{"formula": "gas-phase dissociative ionization e⁻ + MoCl(NCMe) → Mo(NCMe)⁺ (rearranged) + Cl + 2 e⁻", "case": "NCMe: acetonitrile", "xc": "B2GP-PLYP-D3(BJ)//ωB97X-D3(BJ)", "remark": "not checked against measurements; a ground state's spin is unsure", "thermodynamic energy threshold E_thr at 0 K [eV]": 10.08}